First-principles data

SOGGA gives C<sub>4</sub>H<sub>8</sub>N<sub>10</sub>O<sub>8</sub> (#2) (at 3 GPa) (remark: doubtful) an effective mass of electrons of 4.24 m₀.
PBEsol gives tetragonal silver gallium sulfide (+3.6% biaxial strain in the (100) plane, other dimensions held) an effective mass of electrons of 0.12 m₀.